Computed values

r²SCAN gives a two-dimensional structure of GeSb$_2$Te$_4$ (+1% uniaxial strain in its plane, at right angles to a shortest lattice vector) a mean distance to the nearest neighbour of 2.971 Å, a height between the outermost atoms of 11.10 Å, a shortest distance from Te to its first shell of neighbours of 2.817 Å, a longest distance from Te to its first shell of neighbours of 3.334 Å and a transverse strain in the plane of -0.237 %.

PBEsol predicts that orthorhombic AlCd$_3$Au$_3$As (Pmm2, #25) (on the lattice of Pt3Cd3AlAs) has a mean distance to the nearest neighbour of 2.749 Å and a mean distance from the Au site to its first shell of neighbours of 2.858 Å.

PBEsol gives tetragonal ordered Cd$_{0.6}$Zn$_{0.4}$O (I4/mmm, #139) (on the lattice of Mg3Zn2O5) a mean distance to the nearest neighbour of 2.018 Å and a mean distance from the Cd site to its 6 nearest neighbours of 2.153 Å.

PBEsol predicts that In2GaAlO6 (#8) (under +2.25% shear between [100] and [010]) has a mean distance to the nearest neighbour of 1.935 Å, a shortest distance from O to its first shell of neighbours of 1.859 Å and a longest distance from O to its first shell of neighbours of 2.369 Å.